Formula; Symmetry; Case; Theory; Remark; Result
MgZnAsCl; No. 156; 2D sheet, number of layers: 2; r²SCAN+D3(BJ); doubtful; vacuum work function 2.22 eV
LiZnSb (11-20); No. 186; 8.7 Å thick film; HSE06@PBE; -; ionisation energy 4.22 eV
ScAlO3; R-3; (11-20) surface, 7.5 Å film; DFT (LDA); -; ionisation energy 6.61 eV
Fe7WNi2; No. 38; -; EAM (force field); doubtful: it relaxed to a cell whose proportions differ from the given one's by over 8%; B0 170 GPa